Relaxed structures from a DFT study of these cases:
- a Si dangling bond (backed by three Si, a centre of the Pb family) with added H near the interface of SiO2 on Si(001) (model 2)
- a Si dangling bond (backed by three Si, a centre of the Pb family) near the interface of SiO2 on Si(001) (model 2)

They can include metastable forms and reference structures, such as a clean host or a free molecule. Learned potentials proposed many of the starting structures, and made any amorphous part.

A periodic cell (H6O84Si167, charge -2), relaxed in r2SCAN:
257
Lattice="12.1738 0 0 0 12.1738 0 0.0833 -0.0539 29.9199" pbc="T T T"
H 12.092 8.166 0.04
Si 9.056 6.942 0.218
Si 7.024 10.751 0.545
O 7.848 7.944 0.649
Si 4.098 5.245 0.673
Si 0.932 0.411 0.822
O 8.569 5.566 0.915
H 3.515 1.244 1.079
Si 10.059 3.015 1.085
O 3.851 6.797 1.054
Si 11.152 7.748 1.096
O 2.042 11.421 1.132
Si 4.904 1.76 1.214
Si 0.018 4.097 1.224
Si 10.91 11.643 1.251
Si 7.315 8.843 1.945
O 2.983 9.102 1.865
Si 6.138 0.054 2.218
Si 8.73 4.589 2.232
Si 1.136 2.333 2.298
Si 4.732 3.756 2.37
Si 3.538 7.656 2.415
Si 9.916 1.154 2.468
Si 12.054 6.068 2.465
Si 10.987 9.657 2.458
Si 2.509 10.563 2.451
Si 6.737 4.27 3.529
Si 5.587 8.004 3.499
Si 7.928 0.66 3.63
Si 9.027 9.186 3.616
Si 4.344 11.499 3.616
Si 2.959 2.997 3.686
Si 1.799 6.676 3.707
Si 10.264 5.462 3.813
Si 0.633 10.22 3.825
Si 11.639 1.813 3.87
Si 6.121 6.125 4.881
Si 3.678 1.162 4.979
Si 7.305 2.478 4.981
Si 9.648 7.35 5.043
Si 4.936 9.712 5.01
Si 8.492 10.993 5.011
Si 2.393 4.836 5.051
Si 0.047 12.105 5.129
Si 10.961 3.66 5.154
Si 1.218 8.431 5.172
Si 4.291 5.482 6.307
Si 1.891 0.561 6.421
Si 5.488 1.829 6.353
Si 9.107 3.029 6.424
Si 7.857 6.697 6.391
Si 11.504 7.881 6.447
Si 3.102 9.095 6.403
Si 6.705 10.359 6.399
Si 10.335 11.535 6.407
Si 0.612 4.266 6.484
Si 6.1 0.009 7.742
Si 4.88 3.661 7.72
Si 3.678 7.267 7.748
Si 9.738 1.194 7.76
Si 1.248 2.394 7.771
Si 8.503 4.871 7.761
Si 12.149 6.085 7.822
Si 7.283 8.527 7.759
Si 10.942 9.726 7.783
Si 2.479 10.918 7.776
Si 7.924 0.576 9.115
Si 11.581 1.775 9.119
Si 3.069 3.034 9.117
Si 6.689 4.247 9.127
Si 1.839 6.712 9.129
Si 5.468 7.915 9.128
Si 9.11 9.115 9.122
Si 0.621 10.332 9.118
Si 4.293 11.568 9.121
Si 10.321 5.456 9.153
Si 3.667 1.201 10.492
Si 7.292 2.384 10.466
Si 10.943 3.598 10.469
Si 2.449 4.869 10.461
Si 6.099 6.098 10.475
Si 9.731 7.312 10.493
Si 1.227 8.535 10.512
Si 4.877 9.753 10.487
Si 8.53 10.941 10.493
Si 12.193 12.131 10.517
Si 9.119 2.957 11.817
Si 0.604 4.246 11.792
Si 4.278 5.476 11.82
Si 6.7 10.363 11.846
Si 1.858 0.558 11.876
Si 5.485 1.787 11.867
Si 7.915 6.727 11.854
Si 11.548 7.939 11.861
Si 3.05 9.181 11.863
Si 10.362 11.5 11.874
Si 1.254 2.434 13.139
Si 8.506 4.821 13.095
Si 12.124 6.068 13.13
Si 3.694 7.33 13.142
Si 9.71 1.132 13.213
Si 4.909 3.656 13.184
Si 7.357 8.598 13.226
Si 10.983 9.716 13.326
Si 2.434 10.939 13.344
Si 6.036 12.12 13.269
Si 1.807 6.732 14.38
Si 11.599 1.794 14.45
Si 3.086 3.032 14.505
Si 6.743 4.27 14.537
Si 10.271 5.429 14.468
Si 5.522 7.948 14.514
Si 7.871 0.515 14.607
Si 9.149 9.152 14.712
Si 0.606 10.34 14.765
Si 4.267 11.493 14.754
Si 2.536 4.97 15.696
Si 10.959 3.598 15.781
Si 6.356 6.201 15.825
Si 7.395 2.442 15.855
Si 9.408 7.102 15.885
Si 12.153 0.138 16.015
Si 3.67 1.276 15.965
Si 1.167 8.345 15.974
Si 4.865 9.562 16.113
Si 8.495 10.978 16.157
O 7.87 6.652 16.46
Si 0.598 4.484 16.945
Si 4.223 6.023 17.024
Si 11.49 7.287 17.125
Si 10.101 0.277 17.246
Si 5.563 1.983 17.199
Si 9.346 2.595 17.183
Si 1.796 0.911 17.342
Si 3.22 8.213 17.279
Si 6.752 9.949 17.539
O 12.128 5.856 17.616
O 5.299 3.309 18.112
O 6.038 0.846 18.26
H 2.163 11.968 18.251
Si 1.45 3 18.5
O 11.341 8.088 18.534
O 9.132 3.365 18.653
Si 4.256 4.399 18.697
O 2.999 8.527 18.893
Si 6.03 11.599 19.012
O 2.871 3.616 19.05
O 9.897 10.166 19.195
Si 7.282 8.39 19.345
O 8.838 7.842 19.439
Si 10.488 11.66 19.398
O 6.263 7.111 19.498
Si 10.244 8.643 19.552
O 4.535 11.374 19.622
O 0.464 2.911 19.795
O 12.058 11.67 19.869
O 4.863 4.933 20.106
Si 8.899 3.207 20.246
O 7.064 11.692 20.269
O 7.885 1.983 20.525
Si 2.943 8.332 20.495
Si 5.378 6.361 20.647
H 7.056 9.19 20.573
O 9.651 0.08 20.662
O 2.329 0.035 20.81
Si 8.118 0.466 21.03
O 10.305 2.891 20.979
O 8.241 4.504 20.975
O 4.078 7.275 21
O 1.449 7.905 20.953
O 10.975 8.659 20.989
Si 3.656 11.275 20.965
Si 11.891 2.742 21.202
O 3.239 9.742 21.216
Si 0.752 12.098 21.177
Si 12.2 7.901 21.723
O 0.159 1.299 21.784
O 11.717 6.362 21.802
O 6.306 5.998 21.939
O 4.556 11.727 22.224
O 0.133 3.839 22.3
Si 7.339 4.793 22.302
O 0.665 10.964 22.302
H 7.936 0.341 22.479
O 6.589 3.419 22.753
Si 12.015 5.277 22.947
O 0.119 8.615 23.189
O 8.25 5.231 23.578
Si 12.226 10.194 23.563
O 1.155 5.786 23.715
Si 4.596 0.012 23.765
O 4.964 1.579 23.756
O 10.714 10.738 23.781
O 10.818 5.295 24.018
Si 6.116 2.643 24.096
O 3.139 11.918 24.419
Si 9.424 4.787 24.61
O 5.708 11.396 24.616
O 9.544 3.171 24.71
O 7.331 1.846 24.829
O 8.204 10.642 24.754
O 6.325 8.878 24.943
O 0.965 10.486 24.877
O 3.244 5.218 25.003
O 5.613 6.353 24.956
Si 9.726 11.091 25.016
O 5.496 3.745 25.089
O 9.67 0.534 25.214
Si 1.66 5.405 25.187
Si 6.728 10.392 25.343
Si 8.839 1.911 25.435
Si 4.747 5.099 25.503
Si 2.387 10.977 25.491
O 0.984 3.978 25.601
Si 6.053 7.604 25.881
O 3.318 9.709 25.871
O 9.198 5.451 26.071
O 1.292 6.626 26.19
O 10.301 10.17 26.211
O 2.924 2.472 26.561
O 7.387 7.249 26.718
O 0.463 1.557 26.805
Si 1.383 2.915 26.77
O 4.859 7.913 26.925
O 2.154 11.754 26.885
O 8.787 2.231 27.012
O 6.676 10.537 26.969
O 4.724 5.166 27.116
H 3.629 2.649 27.194
Si 8.277 6.021 27.279
Si 3.736 9.007 27.282
O 12.021 8.507 27.478
Si 1.094 7.435 27.586
Si 11.121 9.875 27.564
Si 0.903 0.233 27.671
O 7.294 4.813 27.748
O 12 11.214 27.822
O 2.427 8.306 27.921
O 5.42 2.921 28.074
O 1.131 3.7 28.14
O 5.52 0.303 28.239
Si 5.761 4.511 28.158
O 4.422 10.069 28.302
Si 5.847 10.876 28.359
O 9.267 0.147 28.483
Si 8.882 1.72 28.532
O 9.151 6.584 28.52
O 0.92 6.28 28.72
O 9.998 9.789 28.747
Si 5.862 1.678 29.041
O 1.268 0.742 29.162
O 7.457 1.847 29.276
Si 1.305 4.788 29.306
O 9.895 2.642 29.383
O 5.486 5.133 29.61
Si 9.386 11.094 29.588
O 2.884 4.727 29.726

A periodic cell (H6O84Si167, charge -1, net moment 1 μB), relaxed in r2SCAN:
257
Lattice="12.1738 0 0 0 12.1738 0 0.0833 -0.0539 29.9199" pbc="T T T"
H 12.108 8.173 0.047
Si 9.062 6.947 0.211
Si 7.025 10.75 0.541
Si 4.103 5.247 0.669
O 7.85 7.941 0.653
Si 0.934 0.41 0.818
O 8.585 5.572 0.92
H 3.521 1.238 1.097
Si 10.06 3.013 1.086
O 3.858 6.799 1.054
Si 11.158 7.752 1.092
O 2.043 11.422 1.135
Si 4.908 1.761 1.216
Si 0.022 4.097 1.22
Si 10.909 11.644 1.253
Si 7.315 8.843 1.941
O 2.985 9.101 1.873
Si 6.142 0.054 2.214
Si 8.732 4.591 2.23
Si 1.135 2.334 2.297
Si 4.734 3.758 2.369
Si 3.539 7.653 2.413
Si 9.918 1.153 2.474
Si 12.054 6.068 2.463
Si 10.99 9.656 2.46
Si 2.511 10.563 2.451
Si 6.738 4.272 3.53
Si 5.587 8.002 3.501
Si 7.928 0.661 3.631
Si 9.028 9.187 3.617
Si 4.348 11.498 3.614
Si 2.958 3.001 3.682
Si 1.797 6.676 3.704
Si 10.268 5.46 3.815
Si 0.634 10.221 3.825
Si 11.643 1.813 3.872
Si 6.125 6.126 4.887
Si 3.677 1.163 4.976
Si 7.306 2.478 4.984
Si 2.392 4.837 5.05
Si 9.643 7.35 5.042
Si 4.937 9.713 5.011
Si 8.491 10.993 5.013
Si 0.047 12.106 5.128
Si 10.966 3.658 5.155
Si 1.219 8.431 5.168
Si 4.29 5.481 6.307
Si 1.892 0.562 6.418
Si 5.487 1.829 6.351
Si 9.108 3.031 6.424
Si 7.856 6.7 6.396
Si 11.502 7.884 6.439
Si 3.102 9.094 6.402
Si 6.704 10.359 6.401
Si 10.335 11.537 6.404
Si 0.614 4.268 6.484
Si 6.098 0.01 7.739
Si 4.88 3.66 7.717
Si 3.678 7.269 7.746
Si 9.737 1.194 7.76
Si 1.249 2.396 7.77
Si 8.501 4.872 7.762
Si 12.145 6.087 7.819
Si 7.281 8.528 7.762
Si 10.94 9.727 7.782
Si 2.48 10.919 7.774
Si 7.922 0.58 9.112
Si 11.582 1.776 9.118
Si 3.068 3.036 9.115
Si 6.688 4.248 9.125
Si 1.835 6.713 9.124
Si 5.466 7.916 9.129
Si 9.109 9.117 9.123
Si 0.621 10.332 9.116
Si 4.292 11.57 9.12
Si 10.319 5.458 9.153
Si 3.667 1.202 10.492
Si 7.29 2.386 10.465
Si 10.943 3.598 10.466
Si 2.445 4.871 10.459
Si 6.099 6.098 10.475
Si 9.729 7.314 10.491
Si 1.226 8.535 10.509
Si 4.873 9.754 10.489
Si 8.528 10.943 10.491
Si 12.194 12.132 10.513
Si 9.118 2.958 11.816
Si 0.602 4.247 11.79
Si 4.275 5.479 11.818
Si 6.698 10.365 11.844
Si 1.858 0.561 11.876
Si 5.485 1.789 11.867
Si 7.912 6.728 11.853
Si 11.546 7.938 11.857
Si 3.047 9.183 11.865
Si 10.363 11.501 11.873
Si 1.251 2.437 13.139
Si 8.503 4.822 13.094
Si 12.123 6.069 13.13
Si 3.69 7.332 13.142
Si 9.71 1.133 13.212
Si 4.906 3.656 13.18
Si 7.354 8.598 13.223
Si 10.981 9.718 13.325
Si 2.432 10.941 13.347
Si 6.035 12.123 13.266
Si 1.803 6.734 14.38
Si 11.598 1.793 14.451
Si 3.084 3.034 14.502
Si 6.742 4.267 14.532
Si 10.271 5.426 14.467
Si 5.519 7.953 14.512
Si 7.87 0.515 14.603
Si 9.142 9.158 14.709
Si 0.602 10.342 14.766
Si 4.267 11.496 14.752
Si 2.539 4.975 15.694
Si 10.966 3.598 15.78
Si 6.354 6.2 15.82
Si 7.397 2.442 15.854
Si 9.404 7.106 15.879
Si 12.151 0.14 16.017
Si 3.668 1.278 15.964
Si 1.161 8.345 15.974
Si 4.861 9.564 16.115
Si 8.491 10.98 16.159
O 7.868 6.651 16.449
Si 0.605 4.481 16.949
Si 4.222 6.026 17.029
Si 11.488 7.285 17.131
Si 5.564 1.983 17.199
Si 9.349 2.599 17.186
Si 10.101 0.275 17.25
Si 1.795 0.907 17.344
Si 3.214 8.217 17.286
Si 6.749 9.951 17.542
O 12.126 5.852 17.61
O 5.305 3.318 18.098
H 2.163 11.957 18.242
O 6.034 0.845 18.256
Si 1.453 2.995 18.506
O 11.338 8.082 18.536
O 9.134 3.369 18.651
Si 4.259 4.397 18.7
O 3.001 8.53 18.896
O 2.877 3.606 19.045
Si 6.026 11.601 19.016
O 9.896 10.162 19.188
Si 7.28 8.387 19.348
O 8.834 7.84 19.433
Si 10.485 11.655 19.405
O 6.257 7.112 19.495
Si 10.241 8.641 19.556
O 4.531 11.374 19.62
O 0.465 2.909 19.794
O 12.056 11.67 19.867
O 4.866 4.931 20.104
Si 8.899 3.208 20.246
O 7.062 11.692 20.268
O 7.886 1.981 20.512
Si 2.942 8.332 20.501
H 7.054 9.193 20.571
O 9.647 0.074 20.666
Si 5.377 6.36 20.65
O 2.327 0.032 20.806
O 1.444 7.911 20.949
Si 8.115 0.468 21.031
O 10.306 2.887 20.974
O 8.241 4.503 20.974
O 4.074 7.27 20.998
O 10.971 8.658 20.991
Si 3.655 11.276 20.969
Si 11.891 2.74 21.204
O 3.244 9.741 21.219
Si 0.75 12.095 21.179
Si 12.198 7.901 21.726
O 0.158 1.297 21.784
O 11.72 6.361 21.798
O 6.308 5.999 21.938
O 4.556 11.732 22.223
O 0.134 3.839 22.297
Si 7.339 4.792 22.304
O 0.663 10.96 22.301
H 7.929 0.349 22.48
O 6.586 3.417 22.749
Si 12.016 5.277 22.946
O 0.117 8.614 23.19
O 8.249 5.226 23.579
Si 12.225 10.192 23.566
O 1.156 5.785 23.714
Si 4.596 0.014 23.766
O 4.962 1.581 23.758
O 10.714 10.739 23.785
O 10.818 5.295 24.014
Si 6.116 2.643 24.095
O 3.14 11.914 24.418
Si 9.426 4.787 24.61
O 5.71 11.399 24.617
O 9.549 3.171 24.716
O 7.333 1.847 24.825
O 8.206 10.64 24.76
O 6.322 8.88 24.946
O 0.965 10.484 24.878
O 3.243 5.215 25.006
O 5.611 6.355 24.957
Si 9.727 11.091 25.019
O 5.5 3.746 25.09
O 9.67 0.534 25.22
Si 1.659 5.403 25.186
Si 6.727 10.393 25.343
Si 8.838 1.912 25.435
Si 4.748 5.099 25.502
Si 2.388 10.975 25.491
O 0.98 3.977 25.603
Si 6.052 7.604 25.882
O 3.319 9.707 25.875
O 9.203 5.453 26.071
O 1.29 6.623 26.191
O 10.304 10.173 26.216
O 2.923 2.467 26.554
O 7.387 7.25 26.718
O 0.461 1.555 26.808
Si 1.384 2.912 26.766
O 4.861 7.911 26.931
O 2.154 11.753 26.885
O 8.778 2.23 27.014
O 6.673 10.54 26.972
O 4.727 5.164 27.117
H 3.629 2.644 27.186
Si 8.28 6.023 27.275
Si 3.735 9.002 27.284
O 12.02 8.504 27.484
Si 1.095 7.432 27.585
Si 11.125 9.873 27.566
Si 0.904 0.231 27.67
O 7.301 4.815 27.753
O 12.004 11.211 27.835
O 2.428 8.302 27.924
O 5.428 2.919 28.075
O 1.14 3.695 28.141
Si 5.767 4.511 28.155
O 5.512 0.3 28.251
O 4.419 10.064 28.309
Si 5.84 10.873 28.357
O 9.276 0.149 28.486
Si 8.88 1.72 28.531
O 9.154 6.588 28.518
O 0.921 6.278 28.724
O 10.002 9.787 28.752
Si 5.864 1.677 29.041
O 1.27 0.743 29.163
O 7.459 1.832 29.286
Si 1.309 4.787 29.301
O 9.887 2.645 29.389
O 5.49 5.129 29.611
Si 9.39 11.093 29.583
O 2.884 4.724 29.738

A periodic cell (H6O84Si167), relaxed in r2SCAN:
257
Lattice="12.1738 0 0 0 12.1738 0 0.0833 -0.0539 29.9199" pbc="T T T"
H 12.121 8.216 0.083
Si 9.074 6.958 0.211
Si 7.03 10.749 0.511
Si 4.144 5.274 0.687
O 7.837 7.905 0.69
Si 1.12 12.058 0.829
O 8.647 5.554 0.896
O 3.857 6.825 1.049
H 3.597 1.213 1.097
Si 10.105 3.018 1.091
Si 11.149 7.789 1.109
Si 4.955 1.782 1.23
Si 10.947 11.563 1.245
Si 0.027 4.176 1.273
O 1.415 1.266 1.622
O 2.912 9.139 1.775
Si 7.295 8.855 1.934
Si 6.167 0.06 2.207
Si 8.755 4.599 2.227
Si 2.421 10.64 2.288
Si 4.764 3.787 2.387
Si 3.498 7.721 2.37
Si 10.006 1.142 2.453
Si 12.032 6.134 2.501
Si 10.954 9.645 2.518
Si 1.117 2.574 2.56
Si 6.757 4.314 3.535
Si 5.542 8.057 3.486
Si 4.281 11.544 3.538
Si 7.973 0.681 3.605
Si 8.987 9.201 3.643
Si 1.788 6.747 3.707
Si 3.018 3.136 3.786
Si 10.248 5.503 3.837
Si 0.635 10.282 3.811
Si 11.594 1.875 3.98
Si 6.11 6.176 4.883
Si 3.669 1.199 4.97
Si 7.322 2.5 4.972
Si 4.89 9.78 4.981
Si 8.483 11.028 5.021
Si 2.402 4.952 5.108
Si 9.609 7.383 5.066
Si 10.921 3.726 5.215
Si 1.214 8.498 5.168
Si 0.041 12.137 5.151
Si 5.493 1.85 6.335
Si 4.302 5.551 6.345
Si 1.891 0.602 6.424
Si 7.823 6.742 6.414
Si 11.49 7.932 6.429
Si 3.094 9.14 6.408
Si 6.669 10.409 6.381
Si 10.323 11.564 6.414
Si 9.073 3.076 6.461
Si 0.608 4.321 6.499
Si 6.087 0.046 7.743
Si 4.877 3.688 7.706
Si 9.727 1.224 7.769
Si 1.242 2.438 7.773
Si 8.463 4.915 7.785
Si 12.13 6.137 7.825
Si 3.679 7.331 7.77
Si 7.251 8.58 7.76
Si 10.925 9.759 7.793
Si 2.476 10.96 7.783
Si 7.912 0.609 9.118
Si 11.576 1.81 9.119
Si 3.063 3.07 9.113
Si 6.664 4.277 9.14
Si 1.825 6.752 9.128
Si 9.088 9.151 9.124
Si 0.612 10.364 9.12
Si 4.285 11.607 9.129
Si 10.302 5.497 9.155
Si 5.459 7.965 9.152
Si 12.187 -0.009 10.514
Si 3.658 1.237 10.497
Si 7.276 2.415 10.473
Si 10.932 3.63 10.462
Si 2.433 4.903 10.456
Si 6.083 6.13 10.483
Si 9.708 7.347 10.492
Si 1.215 8.567 10.514
Si 4.862 9.796 10.507
Si 8.517 10.973 10.498
Si 9.109 2.982 11.814
Si 0.592 4.273 11.787
Si 4.262 5.507 11.82
Si 1.851 0.593 11.878
Si 5.474 1.816 11.875
Si 7.9 6.75 11.856
Si 11.533 7.962 11.855
Si 3.034 9.212 11.874
Si 6.69 10.396 11.854
Si 10.357 11.528 11.874
Si 1.237 2.465 13.144
Si 8.492 4.842 13.095
Si 12.113 6.09 13.132
Si 3.678 7.355 13.143
Si 9.704 1.158 13.214
Si 4.893 3.682 13.182
Si 7.341 8.619 13.222
Si 6.025 -0.023 13.272
Si 10.974 9.742 13.323
Si 2.421 10.969 13.352
Si 1.796 6.749 14.38
Si 11.589 1.812 14.458
Si 3.071 3.057 14.504
Si 6.736 4.281 14.532
Si 10.264 5.436 14.468
Si 5.509 7.97 14.511
Si 7.864 0.534 14.602
Si 9.13 9.176 14.699
Si 0.593 10.364 14.767
Si 4.259 11.516 14.754
Si 2.528 4.993 15.704
Si 10.96 3.612 15.793
Si 6.347 6.215 15.817
Si 7.393 2.457 15.858
Si 9.397 7.125 15.866
Si 12.137 0.155 16.021
Si 3.654 1.297 15.96
Si 1.164 8.363 15.965
Si 4.852 9.578 16.113
Si 8.478 10.987 16.15
O 7.862 6.669 16.435
Si 0.594 4.501 16.973
Si 4.218 6.037 17.037
Si 11.488 7.311 17.107
Si 5.556 1.99 17.194
Si 9.341 2.603 17.198
Si 10.087 0.264 17.255
Si 1.782 0.925 17.342
Si 3.212 8.231 17.293
Si 6.747 9.944 17.532
O 12.111 5.879 17.614
O 5.3 3.325 18.089
O 6.025 0.839 18.233
H 2.152 11.969 18.231
Si 1.444 3.003 18.525
O 11.344 8.161 18.477
O 9.128 3.371 18.659
Si 4.258 4.399 18.706
O 3.018 8.54 18.9
O 2.875 3.613 19.046
Si 6.018 11.595 18.997
Si 7.295 8.362 19.325
O 9.843 10.141 19.255
O 8.842 7.789 19.352
Si 10.455 11.631 19.411
O 6.259 7.103 19.5
Si 10.231 8.611 19.535
O 4.514 11.352 19.569
O 0.475 2.887 19.821
O 12.036 11.636 19.829
O 4.876 4.921 20.107
O 7.048 11.689 20.25
Si 8.896 3.197 20.258
O 7.867 1.979 20.506
Si 2.958 8.327 20.507
H 7.122 9.179 20.547
O 9.631 0.084 20.661
Si 5.388 6.348 20.661
O 2.311 -0.012 20.779
O 1.455 7.906 20.93
Si 3.662 11.266 20.937
Si 8.094 0.465 21.025
O 10.304 2.854 20.969
O 8.253 4.491 20.999
O 4.081 7.256 21
O 10.951 8.524 20.966
Si 0.735 12.033 21.148
Si 11.883 2.681 21.22
O 3.28 9.729 21.23
Si 12.208 7.819 21.702
O 0.135 1.222 21.769
O 11.819 6.258 21.789
O 6.316 5.981 21.947
O 4.596 11.782 22.144
O 0.637 10.864 22.233
O 0.125 3.738 22.35
Si 7.346 4.774 22.327
H 7.902 0.338 22.471
O 6.597 3.397 22.773
Si 12.046 5.195 22.971
O 0.086 8.531 23.165
Si 12.215 10.114 23.517
O 8.251 5.21 23.606
Si 4.619 -0.005 23.708
O 4.97 1.563 23.784
O 1.183 5.644 23.775
O 10.724 10.697 23.768
O 10.824 5.272 24.008
Si 6.142 2.611 24.118
O 3.151 11.83 24.302
O 5.721 11.357 24.547
Si 9.441 4.76 24.619
O 9.561 3.143 24.716
O 8.213 10.622 24.731
O 7.36 1.797 24.831
O 0.994 10.381 24.802
O 6.338 8.852 24.942
O 5.604 6.33 24.956
Si 9.739 11.05 25.003
O 5.558 3.711 25.138
O 3.269 5.103 25.062
O 9.7 0.493 25.225
Si 1.683 5.27 25.248
Si 6.734 10.374 25.309
Si 8.867 1.873 25.436
Si 2.428 10.869 25.373
Si 4.784 5.058 25.531
O 1.038 3.84 25.708
O 3.374 9.615 25.772
Si 6.069 7.576 25.876
O 9.242 5.426 26.087
O 1.306 6.505 26.232
O 10.29 10.1 26.191
O 7.414 7.22 26.696
O 2.981 2.369 26.756
O 2.211 11.644 26.76
Si 1.442 2.824 26.921
O 6.668 10.564 26.936
O 0.551 1.452 27.043
O 8.821 2.202 27.016
O 4.9 7.891 26.951
O 4.784 5.163 27.145
Si 3.751 8.979 27.227
H 3.715 2.672 27.302
Si 8.32 6.019 27.278
O 11.997 8.403 27.466
Si 11.121 9.786 27.532
Si 1.11 7.382 27.581
Si 1.03 0.028 27.688
O 7.359 4.814 27.797
O 12.046 11.087 27.777
O 2.423 8.305 27.861
O 5.489 2.933 28.112
Si 5.824 4.524 28.189
O 4.402 10.078 28.243
O 5.518 0.31 28.271
O 1.142 3.664 28.252
Si 5.828 10.878 28.318
O 9.355 0.138 28.499
Si 8.936 1.704 28.535
O 9.179 6.623 28.517
O 10.005 9.744 28.734
O 0.978 6.283 28.78
Si 5.914 1.676 29.058
O 1.587 0.182 29.199
O 7.513 1.789 29.291
O 9.921 2.652 29.399
Si 1.355 4.796 29.363
O 5.537 5.155 29.64
Si 9.418 11.058 29.567
O 2.936 4.709 29.767
